Simulation summary

According to r²SCAN, Cu12Ga3Ge in Fmm2 has a near-Fermi-level density of states (DOS, window half-width ≈ 0.4 eV) of 0.288 states/eV per atom.
According to LDA, CaP2N4 in Cc has a calculated widest DOS gap near the Fermi level E_F of 3.339 eV and a calculated energy gap between occupied and unoccupied states of 3.339 eV.
At the PBEsol level, a Sb dopant on a Hg site in HgRhF6 in R-3 (substitution level 1/4) shows a near-Fermi-level density of states (DOS, window half-width ≈ 0.4 eV) of 0.587 states/eV per atom, a spin polarisation of the electronic states near the Fermi level of -45.09 %, a total magnetization of the cell of 2.997 Bohr magnetons and a highest spin magnetic moment among all atomic sites of 0.548 Bohr magnetons.
At the r²SCAN level, a neutral Ti vacancy in Sr2TiTaO6 in Fm-3m (40-atom cell) shows an average outward movement of the atoms coordinating the defect site of 0.092 Å and a displacement d_max of the most displaced host atom of 0.255 Å.
According to WC, Ti6SiC2 in P-6 (remark: doubtful: it includes the strain energy of another functional's geometry) has an E_mix (ref. Ti2Si and Ti2C, both P-62m) of -19.51 meV atom⁻¹.
At the LDA+U level, CoP2O7 in C2 shows a highest spin magnetic moment among all atomic sites of 3.202 Bohr magnetons.
According to HSE03, a Si dopant on a Ge site (next to 1 Ge, 3 Pd and 5 Zr) in Zr2PdGe2 in C2/m (substitution level 1/12) has a near-Fermi-level density of states (DOS, window half-width ≈ 0.4 eV) of 0.396 states/eV per atom.
According to r2SCAN+SOC, a Ba3ZnN2O(110) slab in P4/mmm (8.6 Å thin film) has an IP of 2.4 eV.
According to HSE06, As substituting for Pd in MnP-type PdSi in Pnma (1 in 16) has a substitution energy E_sub of 3.5 eV.
According to r²SCAN, an O dopant on a B site (next to 5 B and 1 C) in boron carbide (B13C2) (substitution level 1/52) has a near-Fermi-level density of states (DOS, window half-width ≈ 0.4 eV) of 0.125 states/eV per atom.
At the HSE06 level, Zr2Nb2Fe4AsP3 in Pm (remark: doubtful: it includes the strain energy of another functional's geometry) shows an E_mix (ref. ZrNbFe2P2 and ZrNbFe2As2, both Pmn21) of 7.574 meV atom⁻¹.
At the Stillinger-Weber (force field) level, Zn3CdHg4Te8 in Cm shows a Hill-averaged shear modulus G_H of 17.44 GPa, an E_VRH of 46.57 GPa, an ω_max(Γ) of the simulation cell of 265.2 cm-1, an E_mix (ref. CdHgTe2 and ZnHgTe2, both P3m1) of 1.738 meV atom⁻¹, a Poisson's ratio (Hill) of 0.335 and an isotropic aggregate V_P of 3.169 km/s.